GeSi2 (P2/m)
functional: DFT-r2SCAN
Ge-site bond length averaged over the 4 nearest neighbours: 2.408 angstrom

ScGe2 (Cmcm)
functional: DFT (LDA)
lowest q = 0 optical phonon frequency ν_opt (minus sign if imaginary): 89.73 cm-1

Ti4SeS (P-6m2)
functional: PET-MAD-S 1.6 (machine-learned potential)
bulk modulus B: 122 GPa

Co4HfNbSi4 (Cmmm)
functional: WC
average DOS within approximately ±0.2 eV of the Fermi level: 0.479 states/eV per atom